formula, system, method, remark, "maximum stable charge state, q_max [e]"
alpha-Ga2O3, Pt at an interstitial site, DD-RSH-CAM, a lower state may be missing; a charge may not be stable; the carriers may be the host's own; the guest may have taken a host atom's site; this method missed its lab check, 5